DFT results

Q: What does PBEsol on r²SCAN geometries give for an extra Zn atom in amorphous Ta39Al14N47 (relaxed from the largest voids, mean over sites) (remark: the same calculation in r2SCAN missed its lab check; a learned potential made the glass; other atoms move most in some hops; the glass settled further at some sites; single hops understate the barrier to diffusion)?
A: The Em of the easiest single hop is 1.14 eV and the E_sol(TS) of the lowest-barrier hop, ref. bulk Zn is 2.77 eV.

Q: What does RPBE on r²SCAN geometries give for an extra Hf atom in amorphous Cu50Zr50 (relaxed from the largest voids, mean over sites) (remark: the same calculation in r2SCAN missed its lab check; a learned potential made the glass; other atoms move most in some hops; single hops understate the barrier to diffusion)?
A: The Em of the easiest single hop is 0.96 eV.

Q: What does DFT (r2SCAN) give for a single interstitial Hf atom in a-Ni50Ta50 (relaxed from the largest voids, mean over sites) (remark: this method missed its lab check; a learned potential made the glass; other atoms move most in some hops; single hops understate the barrier to diffusion)?
A: The Em of the easiest single hop is 1.79 eV.

Task: estimate the DFT (r2SCAN) result for a single interstitial Si atom in a-TaB2 (relaxed from the largest voids, mean over sites) (remark: this method missed its lab check; a learned potential made the glass; a lower path may be missing; single hops understate the barrier to diffusion).
Answer: Em of the easiest single hop 1.41 eV and E_sol(TS) of the lowest-barrier hop, ref. bulk Si 2.55 eV

Task: estimate the RPBE on r²SCAN geometries result for a single interstitial La atom in a-Zr41Si11N48 (relaxed from the largest voids, mean over sites) (remark: the same calculation in r2SCAN missed its lab check; a learned potential made the glass; other atoms move most in some hops; single hops understate the barrier to diffusion).
Answer: Em of the easiest single hop 1.96 eV